Calculated properties

Calculations on the gas-phase dissociative ionization e⁻ + Hguan → guan⁺ (rearranged) + H + 2 e⁻ (parent molecule: N,N'-diisopropyl-N'',N''-dimethylguanidine, guan: the neutral radical of the N,N'-diisopropyl-2-dimethylamidoguanidinato ligand) with r²SCAN-D4//ωB97X-D3(BJ) yield a thermochemical threshold energy at 0 K of 9.44 eV.